At the HSE06 level, the (010) surface of CdZn4Se3Te2 in Imm2 (8.4 Å film) shows a calculated minimum direct band gap of 2.128 eV.

At the HSEsol level, the (10$\bar{1}$0) Ti$_{3}$AsSe$_{3}$ surface in P6$_{3}$/m (8.5 Å thick film) shows a calculated electronic band gap of 0.00 eV.

At the TASK level, Pb2Ca2SbBiS in I4mm shows a calculated electronic band gap of 1.24 eV.

According to r2SCAN, SbAlTe$_{3}$ in P$\bar{1}$ has a ΔE$_{f}$ of -0.24 eV/atom.

At the r2SCAN level, the (010) surface of Cu2HfS3 in P21/m (3.6 Å film) shows a mean nearest-neighbour distance of 2.262 Å, a height difference between the highest and lowest nuclei in the film of 2.745 Å and a minimum nearest-neighbour distance of 2.217 Å.

According to r2SCAN, Ga$_{2}$Ni$_{3}$Mn in P$\bar{3}$m1 has a ΔE$_{f}$ of -0.38 eV/atom.

At the r2SCAN level, the (001) Co$_{4}$ZrGe$_{6}$ surface in I$\bar{4}$2m (12.8 Å thick film) shows a surface energy γ of 1.26 J m-2.

At the r2SCAN level, a neutral vacancy on the tin sublattice (VSn) (site 2 of 3) in Sn$_{5}$Ge$_{11}$ in P$\bar{4}$m2 (supercell of 32 atoms) (remark: doubtful) shows a net spin magnetic moment per cell of 0.372 μB and a largest atomic spin magnetic moment of 0.032 μB.

At the LDA level, AlCa$_{2}$F$_{8}$ in C2/m shows a volume per atom of 12.1 Å³/atom.

According to AM05, a neutral vacancy on the titanium sublattice (VTi) (site 3 of 3) in AlPd$_{4}$Ti$_{3}$ in Pmma (supercell of 32 atoms) has a near-Fermi-level density of states (DOS, window half-width ≈ 0.4 eV) of 1.030 states/eV per atom, a spin polarisation near the Fermi level of 5.54 %, a net spin magnetic moment per cell of 3.717 μB and a largest atomic spin magnetic moment of 0.526 μB.

According to r2SCAN, antimony incorporated on the zinc sublattice (SbZn) in ZnCd$_{3}$SSe$_{3}$ in Amm2 (on 1 of 4 sublattice sites) has a unit-cell parameter a of 4.346 Å, a lattice parameter b of 8.514 Å, a unit cell dimension c of 11.74 Å, a ⟨d⟩ from the doped site to its 4 NNs of 2.797 Å and a volume change per atom of 2.940 %.

At the r2SCAN level, a neutral native silicon interstitial (Si$_{i}$) in Sn$_{2}$GeSi$_{5}$ in P3m1 (supercell of 64 atoms) shows a largest displacement of a host atom of 1.978 Å.

At the r2SCAN+D3(BJ) level, AlGa$_{3}$Ca$_{2}$ in Cm shows a ΔE$_{f}$ of -0.54 eV/atom.

At the r2SCAN level, hafnium incorporated on the tin sublattice (HfSn) in L12 SnNi$_{3}$ (on 1 of 8 sublattice sites) shows a unit-cell parameter a of 3.688 Å, a ⟨d⟩ from the doped site to its 12 NNs of 2.606 Å and a volume change per atom of 0.010 %.

At the PBEsol level, the (100) surface of CaSnO3 in Pnma (5.7 Å film) shows a surface energy γ of 1.20 J m-2.

According to r2SCAN+D3(BJ), NbBaP$_{2}$O$_{8}$ in C2/m (remark: doubtful: the average over energy may be far from the value at the Fermi level itself, and can even change the other way) has a near-Fermi-level density of states (DOS, window half-width ≈ 0.4 eV) of 0.432 states/eV per atom.